Calculations on Au2Ni6NS (space group R-3m) with r2SCAN yield a size of the N NMR quadrupolar coupling CQ of 0.743 MHz, a highest N NQR frequency of 0.557 MHz, an EFG tensor eigenvalue Vzz for S of -2.22 ×10²¹ V/m², an EFG asymmetry (S) of 0.00, a size of the S NMR quadrupolar coupling CQ of 3.73 MHz and a highest S NQR frequency of 1.87 MHz.

Calculations on KBPO4F (space group Cc) with r2SCAN yield a size of the B NMR quadrupolar coupling CQ of 0.281 MHz, a highest B NQR frequency of 0.141 MHz, an EFG tensor eigenvalue Vzz for P of -4.82 ×10²¹ V/m², an EFG asymmetry (P) of 0.10, an EFG tensor eigenvalue Vzz for F of 14.4 ×10²¹ V/m² and an EFG asymmetry (F) of 0.07.

With r2SCAN+rVV10, we obtain for Tl3RbCs2Br6 (space group C2/m) a size of the Rb NMR quadrupolar coupling CQ of 5.45 MHz and a highest Rb NQR frequency of 2.77 MHz.

With r2SCAN, we obtain for CuZn2As2O8 (space group P-1) a size of the Zn NMR quadrupolar coupling CQ of 9.39 MHz, a highest Zn NQR frequency of 2.58 MHz, an EFG tensor eigenvalue Vzz for As of -4.84 ×10²¹ V/m², an EFG asymmetry (As) of 0.23, a size of the As NMR quadrupolar coupling CQ of 36.4 MHz and a highest As NQR frequency of 18.3 MHz.

With r2SCAN, we obtain for RbSeO2Cl (space group P2_1/m) a size of the O NMR quadrupolar coupling CQ of 7.20 MHz and a highest O NQR frequency of 1.97 MHz.

With r2SCAN, we obtain for Al4IrSrSi2 (space group P4/mmm) a size of the Al NMR quadrupolar coupling CQ of 10.2 MHz, a highest Al NQR frequency of 2.78 MHz, an EFG tensor eigenvalue Vzz for Si of 1.53 ×10²¹ V/m² and an EFG asymmetry (Si) of 0.00.

Calculations on VTi2Na3Se6 (space group C2/m) with r2SCAN yield a size of the V NMR quadrupolar coupling CQ of 3.88 MHz and a highest V NQR frequency of 0.829 MHz.

With r2SCAN, we obtain for CaRuO3 (space group Pnma) a size of the Ru NMR quadrupolar coupling CQ of 25.8 MHz and a highest Ru NQR frequency of 7.20 MHz.

Calculations on Eu2SrNa3Sb2As (space group Amm2) with r2SCAN+rVV10 yield a size of the Eu NMR quadrupolar coupling CQ of 188 MHz, a highest Eu NQR frequency of 56.4 MHz, an EFG tensor eigenvalue Vzz for Sb of -2.12 ×10²¹ V/m², an EFG asymmetry (Sb) of 0.58, a size of the Sb NMR quadrupolar coupling CQ of 27.8 MHz and a highest Sb NQR frequency of 7.88 MHz.

With r2SCAN, we obtain for AlAg2BS4 (space group I-4) a size of the B NMR quadrupolar coupling CQ of 0.011 MHz, a highest B NQR frequency of 0.005 MHz, an EFG tensor eigenvalue Vzz for S of 9.63 ×10²¹ V/m², an EFG asymmetry (S) of 0.64, a size of the S NMR quadrupolar coupling CQ of 16.2 MHz and a highest S NQR frequency of 8.62 MHz.

Calculations on Ta2Co5ZnB2 (space group P4/mbm) with r2SCAN yield a size of the Zn NMR quadrupolar coupling CQ of 5.72 MHz, a highest Zn NQR frequency of 1.72 MHz, an EFG tensor eigenvalue Vzz for B of -0.10 ×10²¹ V/m², an EFG asymmetry (B) of 0.32, a size of the B NMR quadrupolar coupling CQ of 0.101 MHz and a highest B NQR frequency of 0.051 MHz.

Calculations on CdCl2-type NiO2 with r2SCAN+U+rVV10 yield a size of the O NMR quadrupolar coupling CQ of 2.50 MHz and a highest O NQR frequency of 0.749 MHz.

With r2SCAN, we obtain for BaInBO3F2 (space group P6_3/m) a size of the In NMR quadrupolar coupling CQ of 95.5 MHz, a highest In NQR frequency of 15.9 MHz, an EFG tensor eigenvalue Vzz for B of 2.70 ×10²¹ V/m², an EFG asymmetry (B) of 0.00, a size of the B NMR quadrupolar coupling CQ of 2.65 MHz and a highest B NQR frequency of 1.32 MHz.

With r2SCAN, we obtain for Ga3Ir2NiZr3 (space group P-62m) a size of the Ni NMR quadrupolar coupling CQ of 15.1 MHz, a highest Ni NQR frequency of 7.57 MHz, an EFG tensor eigenvalue Vzz for Ga of 4.08 ×10²¹ V/m², an EFG asymmetry (Ga) of 0.72, a size of the Ga NMR quadrupolar coupling CQ of 16.9 MHz and a highest Ga NQR frequency of 9.13 MHz.

Calculations on Ga4Pd8La (space group I4/mmm) with r2SCAN yield a size of the Ga NMR quadrupolar coupling CQ of 25.0 MHz and a highest Ga NQR frequency of 12.6 MHz.

With r2SCAN+U, we obtain for CrBaF5 (space group C2/c) a size of the Cr NMR quadrupolar coupling CQ of 25.8 MHz and a highest Cr NQR frequency of 14.1 MHz.